Calculated properties

AlMnSi(001) slab in P4/nmm, 5.7 Å thick; LDA (remark: doubtful); net magnetic moment μ 0.52 Bohr magnetons per atom
BaCrNbO₆Sr in F4̄3m; DD-r2SCANH (remark: not the ground state); net magnetic moment μ 0.30 Bohr magnetons per atom
Ba3Nb2CrO9 in P-3m1; HSE06; net magnetic moment μ 0.13 Bohr magnetons per atom
Cu₄MnPd₄ in I4/mmm; r²SCAN; net magnetic moment μ 0.50 Bohr magnetons per atom
MnNiS₃Se in Cm; GAM; net magnetic moment μ 0.44 Bohr magnetons per atom
CoHfSi₂Zr(100) slab in I4̄m2, 7.6 Å thick; PBEsol; net magnetic moment μ 0.00 Bohr magnetons per atom
CmPd3 in Pm-3m; PBEsol (remark: not the ground state); net magnetic moment μ 1.74 Bohr magnetons per atom
CsF₆Re in R3̄; PBEsol; net magnetic moment μ 0.25 Bohr magnetons per atom
Fe₄NiPd₄(100) slab in I4/mmm, 8.0 Å thick; r²SCAN; net magnetic moment μ 1.60 Bohr magnetons per atom
Ti3MnPd4 in P4/mmm, (110) surface, 4.4 Å film; PBEsol (remark: doubtful); net magnetic moment μ 0.03 Bohr magnetons per atom
Ni3Sn-type Pt₃U(0001) slab, 9.9 Å thick; optB86b-vdW+SOC; net magnetic moment μ 0.26 Bohr magnetons per atom
Ti3Ir2CoGa2Al in Amm2; LDA; net magnetic moment μ 0.01 Bohr magnetons per atom
CoNiRu(110) slab in I4mm, 10.8 Å thick; r²SCAN; net magnetic moment μ 1.27 Bohr magnetons per atom
Fe4CoAl in P4/mmm, (101) surface, 10.7 Å film; PBEsol; net magnetic moment μ 1.80 Bohr magnetons per atom
Sr2CoPtO6 in I4/m, (100) surface, 5.2 Å film; HSE06; net magnetic moment μ 0.30 Bohr magnetons per atom
Mn3ReO6 in P21/c, (010) surface, 5.2 Å film; HSEsol (remark: not the ground state); net magnetic moment μ 1.40 Bohr magnetons per atom
Fe₆GaSi in P4/mmm; EV93; net magnetic moment μ 1.42 Bohr magnetons per atom
TiAu2Cu in P4/mmm, (110) surface, 4.2 Å film; PBEsol (remark: doubtful); net magnetic moment μ 0.22 Bohr magnetons per atom
yttrium chromate(V) in I4₁/amd, (110) face, 10.0 Å thick; GAM; net magnetic moment μ 0.17 Bohr magnetons per atom
Co₂MnSe₆ in C2/m; rVV10; net magnetic moment μ 0.31 Bohr magnetons per atom
Ge₂MnSc₂(100) slab in P4/mbm, 9.8 Å thick; r²SCAN (remark: not the ground state); net magnetic moment μ 0.82 Bohr magnetons per atom
Fe₄Pd₂Pt₃(001) slab in C2/m, 7.7 Å thick; TM; net magnetic moment μ 1.65 Bohr magnetons per atom
B₂GdRu₂(010) slab in Fddd, 8.9 Å thick; optPBE-vdW; net magnetic moment μ 1.40 Bohr magnetons per atom
Br₆K₂U in Fm3̄m; PBEsol; net magnetic moment μ 0.22 Bohr magnetons per atom